Simulation summary

r2SCAN+rVV10 predicts that Zr in place of Hf at the 180° domain wall on (110) in polar orthorhombic (Pca21) Hf0.5Zr0.5O2 (with the tetragonal pattern reversed and the polar layers in register, cations ordered in planes that alternate along c, charge 0, defect at (0, 0, 0) of the non-polar parent's cell, one defect per 74 Å² of wall) has a shortest bond of Zr (at its best place at the wall) of 2.05 Å, a Bader charge of Zr (at its best place at the wall) of 2.69 e, a shortest bond of Zr (in its preferred domain) of 2.04 Å and a Bader charge of Zr (in its preferred domain) of 2.69 e.